Calculated properties

* bare (0001) surface of α-Al2O3, surface Al atom (bonded to 3 O, and to O of the adsorbate; 0.3 Å above the adsorbate-free surface's top heavy atom) beside intact adsorbed EtOH, at a coverage of 0.73/nm²: HSE06 ΔSCF on r2SCAN+rVV10 geometries E_B(Al 2p3/2) − E_B(substrate Al 2p3/2) -0.03 eV
* bare (110) face of NiAl, surface Al atom (bonded to 6 Ni and 2 Al, and to N of the adsorbate; 0.4 Å above the adsorbate-free surface's top heavy atom; one of 2 alike) beside intact adsorbed Zr(NMe2)4, at a coverage of 1.08/nm²: RPBE ΔSCF on r2SCAN+rVV10 geometries (remark: its lab check passed, but had no case like this) E_B(Al 2p3/2) − E_B(substrate Al 2p3/2) 0.20 eV
* bare (110) face of RuAl, surface Al atom (bonded to 6 Ru and 4 Al, and to O of the adsorbate; 0.2 Å below the adsorbate-free surface's top heavy atom) beside intact adsorbed WOCl4, at a coverage of 1.00/nm²: RPBE ΔSCF on r2SCAN+rVV10 geometries (remark: its lab check passed, but had no case like this; at best metastable, as a reacted form is lower) E_B(Al 2p3/2) − E_B(substrate Al 2p3/2) 0.42 eV
* bare (10-10) face of AlN, surface Al atom (bonded to 3 N, and to O of the adsorbate; 0.1 Å above the adsorbate-free surface's top heavy atom) beside reacted MoO2Cl2 (split into ClMoO2 (on Al and N) and Cl (on Al)), at a coverage of 1.08/nm²: PBEsol ΔSCF on r2SCAN+rVV10 geometries (remark: its lab check passed, but had no case like this; other products may be lower) E_B(Al 2p3/2) − E_B(substrate Al 2p3/2) 0.77 eV